Simulation summary

one Na atom on free-standing monolayer 1H-WSe2 with two neighbouring empty Se columns by r²SCAN+rVV10 (remark: this method missed its lab check) => binding energy at the global-minimum site with respect to the free atom, positive if bound 2.33 eV, ETS (through-sheet penetration, free atom = 0) -1.03 eV, energy change on moving one Na atom from the bulk to its most stable site -1.20 eV, transition-state energy of through-layer migration, bulk sodium as reference 0.11 eV, energy at the most stable site relative to an adatom on the pristine sheet -1.53 eV, relative energy of the pass-through transition state (zero: adatom on pristine sheet) -0.23 eV
a-In–Ga–Zn–O with cation ratio In:Ga:Zn = 2:3:1, Ga atom (bonded to 4 O at 1.82 to 1.90 Å) (the higher in coupling of 2 such), non-defective cell, melt-quench realization 1 by r²SCAN with semicore states (remark: such values missed their lab check; a learned potential made the glass) => ⁷¹Ga NMR quadrupolar coupling parameter C_Q 14.3 MHz
a-In–Ga–Zn–O with cation ratio In:Ga:Zn = 2:1:1, Zn atom (neighbours O at 1.95, 1.99, 2.03 and 2.46 Å; H at 1.70 Å; nearest metal Zn at 2.92 Å; 1.7 Å from the defect) at an O vacancy holding one H (charge +1; as H on metal; the missing O was bonded to 1 In, 1 Ga and 2 Zn; nearest metals In at 1.9 Å, Zn at 2.0 Å, Zn at 2.1 Å, Ga at 2.2 Å and Ga at 3.6 Å) by HSE06 on r²SCAN geometries (remark: such values missed their lab check; a learned potential made the glass) => C_Q (e²qQ/h) of ⁶⁷Zn -23.8 MHz, quadrupolar asymmetry 0.73
a-SiN:H with 20 at.% H (Si44N62H26 model), reaction Si-N + H2S → Si-SH + H-N of one molecule with one Si-N bond, average of 3 typical bonds by rev-vdW-DF2 on r²SCAN+rVV10 geometries (remark: barely checked against measurements; the glass is a bond-switching model; probably about 0.2 eV too low, to judge by coupled cluster on molecules; many such bonds gave no path; at some sites the attacked bond doesn't fully break; at some sites a higher saddle may lie on the way) => activation barrier ΔE‡ referenced to the molecule's most stable precursor state at the bond 1.97 eV
P42/nmc-phase HfO2 whose cation sites are 18.8% Nd and whose O sites are 4.69% vacant, the vacancies compensating the dopant, zero stress, one Hf26Nd6O61 special quasirandom structure (SQS) by r²SCAN+rVV10 (remark: not checked against measurements; the tetragonal cell is distorted, and is tetragonal only on average; nearer to cubic than to tetragonal) => pseudocubic lattice parameter, shortest axis 5.147 Å, intermediate edge length of the pseudocubic cell 5.158 Å, longest edge of the pseudocubic cell 5.180 Å
InGaZnO4 in the amorphous phase, O atom (bonded to 1 In, 1 Ga and 2 Zn; 2.93 Å from the defect) at interstitial H (charge -1; as H on metal; nearest metals Ga at 1.7 Å, Zn at 1.8 Å, Ga at 2.9 Å, Zn at 2.9 Å and Ga at 3.2 Å) by HSE06 on r²SCAN geometries (remark: such values missed their lab check; a learned potential made the glass; usually not the lowest form at this charge) => ¹⁷O quadrupolar coupling constant C_Q 3.05 MHz
RuO2 (110) surface, no adsorbates, etch step Cl2(g) → 2 Cl (each on 1 Ru) (Cl2 breaking its Cl-Cl bond), simulation cell with a 1.18 nm² cross-section parallel to the surface by rev-vdW-DF2//r²SCAN+rVV10 (remark: not checked against measurements; its electronic state is in doubt; r2SCAN+rVV10's magnetism here may be an artefact) => energy of reaction, separated reactants to product -2.90 eV
gaseous SiCl3(dmae), name: trichloro(2-dimethylaminoethoxy)silane by ωB97M-V without VV10//ωB97X-D3(BJ) (remark: not checked against measurements) => isotropic static electronic polarizability 18.6 Å³
bare (110) face of RuAl, surface Ru atom (bonded to 6 Al and 4 Ru, and to Al of the adsorbate; level with the adsorbate-free surface's top heavy atom) beside reacted AlCl3 (split into AlCl2 (on Ru) and Cl (on Al and Ru)), surface concentration Γ = 1.00 nm⁻² by RPBE ΔSCF on r²SCAN+rVV10 geometries (remark: its lab check passed, but had no case like this; its calibration, in a metal, may not carry over; other products may be lower) => binding energy Eb of the ruthenium 3d5/2 level with respect to the Fermi energy after calibration to one experimental line 278.76 eV
clean (110) surface of tungsten, tris(dimethylamino)silane adsorbed on a full inhibitor layer of butanethiol (bound by BuSH → C4H9* + S* + ½ H2; 2.7 per nm²), cell footprint 1.48 nm² by r²SCAN+rVV10 => shortest nitrogen–hydrogen distance, from the molecule to an inhibitor 2.45 Å, Si height of the precursor above the pristine layer's top heavy atom 0.9 Å, net Bader charge of the adsorbed molecule 0.02 e
bare w-ZnO(10-10), surface O atom (bonded to 3 Zn, and to Mo of the adsorbate; 0.1 Å above the adsorbate-free surface's top heavy atom; O-Zn 2.08 to 2.12 Å, O-adsorbate Mo 1.96 Å) beside the adsorbed product of the step MoO2Cl2 → MoO2Cl* + Cl*, surface concentration Γ = 0.75 nm⁻² by r²SCAN ΔSCF on r²SCAN+rVV10 geometries (remark: its lab check passed, but had no case like this; the product may have lower forms) => O 1s binding energy (referenced to the vacuum level of the adsorbate-free surface, calibrated to one measured line) 536.21 eV, ΔBE(O 1s) vs. the substrate peak 0.74 eV, initial-state part of BE(O 1s) − BE(substrate O 1s) 0.85 eV, core-hole screening contribution to the O 1s BE shift relative to the substrate signal -0.11 eV
tetragonal (P42/nmc) Hf0.5Zr0.5O2 with La on 6.25% of the cation sites, Ti on 3.12% of the cation sites and compensating vacancies on 1.56% of the O sites, stress-free, one quasi-random Zr15Hf14La2TiO63 cell by r²SCAN+rVV10 => ECN of Ti 4.4, mean bond distance of Ti to its bonded neighbours 1.887 Å, ECN of O 3.3, mean bond distance of O to its bonded neighbours 2.143 Å
an isolated pair of neutral He and Sb atoms, lowest electronic state found, relative to the separate atoms by scalar-relativistic LDA (remark: not checked against measurements) => energy relative to the separated atoms at R = 1.4 Å 4.277 eV, energy relative to the separated atoms at R = 1.5 Å 3.052 eV, energy relative to the separated atoms at R = 1.6 Å 2.291 eV, energy relative to the separated atoms at R = 1.8 Å 1.536 eV, energy relative to the separated atoms at R = 2 Å 1.132 eV, energy relative to the separated atoms at R = 2.2 Å 0.603 eV
gas-phase dissociative ionization e⁻ + MoCl3(OtBu) → MoCl3 + OtBu⁺ (rearranged) + 2 e⁻ by PBE0-D3(BJ)//ωB97X-D3(BJ) (remark: not checked against measurements) => thermochemical threshold Eth(0 K) 9.31 eV
aqueous cleavage of the Si-F bond of Si(OSiH3)3-F (a cluster model of fluorinated SiO2) by H3PO4, 3 added explicit waters, c(etchant) = 1 mol/L, along the associative path by LC-ωPBE-D3(BJ)/SMD//B3LYP-D4 (remark: this method missed its lab check; in ωB97M-V/SMD it lies below a neighboring minimum, so is no barrier from that side) => G(TS1) − G(separated reactants) for Si–O formation at 25 °C 47.6 kJ/mol
AlN, calcium atom occupying an aluminum lattice site by DFT-HSE06 => closest calcium–nitrogen distance, charge state +1 2.15 Å, off-center displacement of Ca (charge state +1) 0.15 Å, closest calcium–nitrogen distance, charge state 0 2.16 Å, off-center displacement of Ca (charge state 0) 0.14 Å, closest calcium–nitrogen distance, charge state -1 2.17 Å, off-center displacement of Ca (charge state -1) 0.05 Å